Computed values

- Ga₂BaO₄ (Cmc2₁, orthorhombic): r2SCAN (remark: without LO-TO splitting) ω_max(Γ) 805 cm^-1
- Ni₃Nb₃C (Fd3̄m, cubic): r2SCAN wavenumber shift per unit pressure of the highest-lying mode 2.9 cm-1/GPa, γi of the highest-frequency mode 0.94, bulk modulus 219 GPa
- SnTiO₄ (Cm, monoclinic), n-type conduction: r2SCAN with spin–orbit coupling S (600 K, doping 1e+18 cm⁻³) -642 uV/K, S (600 K, doping 1e+19 cm⁻³) -444 uV/K, S (600 K, doping 1e+20 cm⁻³) -253 uV/K, S (600 K, doping 1e+21 cm⁻³) -99 uV/K
- Ruddlesden-Popper ZrBa₂O₄ (I4/mmm, tetragonal): r2SCAN vibrational Helmholtz energy A_vib at 50 K 46 meV per atom, vibrational Helmholtz energy A_vib at 100 K 43 meV per atom, vibrational Helmholtz energy A_vib at 200 K 28 meV per atom, vibrational Helmholtz energy A_vib at 298 K 3 meV per atom, vibrational Helmholtz energy A_vib at 600 K -112 meV per atom, vibrational Helmholtz energy A_vib at 1000 K -322 meV per atom
- ordered Mg₂Ge₀.₅Si₀.₅ (R3̄m, rhombohedral), at 300 K: r2SCAN κph 6.9 W/(m·K), κL (isotopically pure) 7.2 W/(m·K), lattice thermal conductivity at a crystallite size of 100 nm 4.8 W/(m·K), phononic thermal diffusivity 3.9 mm²/s, constant-volume volumetric heat capacity ρc_v 1.77 MJ/(m³ K), anharmonic phonon linewidth as a percentage of phonon frequency (weighted by heat capacity) 1.3
- CaNa₂P₄O₁₂ (P4/nbm, tetragonal), at 300 K: r2SCAN κph 2.6 W/(m·K), κL (isotopically pure) 2.6 W/(m·K), lattice thermal conductivity at a crystallite size of 100 nm 2.3 W/(m·K), phononic thermal diffusivity 1.2 mm²/s, constant-volume volumetric heat capacity ρc_v 2.24 MJ/(m³ K), anharmonic phonon linewidth as a percentage of phonon frequency (weighted by heat capacity) 2.7
- SnTeSe4 (C2/m): r2SCAN+rVV10 largest phonon frequency in the Brillouin zone 248 cm^-1, highest Γ-point LO phonon wavenumber 248 cm^-1, mean phonon frequency 124 cm^-1, equivalent Debye temperature for the first phonon frequency moment 239 K, width of the largest phonon bandgap 0 cm^-1, phonon zero-point energy EZP 23.1 meV per atom
- AuLaO (P4/nmm, tetragonal): r2SCAN high-frequency dielectric constant ε∞ 12.4, phonon contribution to the static permittivity 11.8, optical index n 3.52, linear birefringence 1.078, reflectivity below the band gap 0.311, αe 11.7 Å³ per formula unit
- Bi₁₀Ca₂O₁₇ (P1, triclinic): r2SCAN and r2SCAN+rVV10 highest LO frequency of the IR-active modes 682 cm^-1
- MgNdSi₂ (I4₁/amd, tetragonal): r2SCAN average self-force constant of Nd 99 N/m, average self-force constant of Mg 81 N/m, average self-force constant of Si 140 N/m
- Rb2Hg2PdCl8 (C2/m), holes: HSE06 with spin–orbit coupling S (900 K, doping 1e+18 cm⁻³) 747 uV/K, S (900 K, doping 1e+19 cm⁻³) 549 uV/K, S (900 K, doping 1e+20 cm⁻³) 350 uV/K, S (900 K, doping 1e+21 cm⁻³) 145 uV/K
- Mg2NbN3 (C2/m): r2SCAN (remark: has imaginary modes; without LO-TO splitting) ω_max(Γ) 706 cm^-1
- ordered Mg₀.₂₅Cd₀.₂₅Zn₀.₅Se (I4̄2m, tetragonal), n-type conduction: r2SCAN with spin–orbit coupling S (900 K, doping 1e+18 cm⁻³) -399 uV/K, S (900 K, doping 1e+19 cm⁻³) -210 uV/K, S (900 K, doping 1e+20 cm⁻³) -73 uV/K
- La₂BaS₄ (Pnma, orthorhombic), at 600 K: r2SCAN+rVV10 grain-interior phonon thermal conductivity parallel to a at 100 nm grain size 0.76 W/(m·K), lattice thermal conductivity along the b axis within a single 100 nm grain 1.2 W/(m·K), lattice contribution to the thermal conductivity along c within one grain of size 100 nm 0.78 W/(m·K)
- Pd3Te4 (Fd-3m): PBEsol with spin–orbit coupling phonon energy at which the cumulative resistivity at 77 K reaches 50% of its total 8.7 meV
- Sn₂La₅O₁₂ (C2/m, monoclinic): r2SCAN average vibrational frequency of the lanthanum atoms 125 cm^-1, average vibrational frequency of the tin atoms 195 cm^-1, average vibrational frequency of the oxygen atoms 360 cm^-1